Crystal & Space group & Functional & Lowest optical-branch frequency at the BZ center (negative for an imaginary mode) [cm⁻¹] \\
\hline
monoclinic C$_{10}$F$_8$N$_2$ & P2$_1$/c & rVV10 & 19.84 \\
SrCaCd4Al4N8 & P1 & SevenNet-0 (machine-learned potential) & 54.88 \\
dhcp Al & - & PET-MAD-S 1.6 (machine-learned potential) & 92.39 \\
Mg4RhPdGe2 & P-6m2 & PET-OMat-S (machine-learned potential) & 77.34 \\